Calculated properties

Task: estimate the MACE-MPA-0 (machine-learned potential) result for CsKPdSi2 (P-6m2).
Answer: lowest zone-centre optic mode frequency (negative when imaginary) -26.79 cm⁻¹

Q: What does r2SCAN+rVV10 give for ScCd3AlO6 (R3m) (at 8 GPa)?
A: The theoretical band gap is 1.08 eV.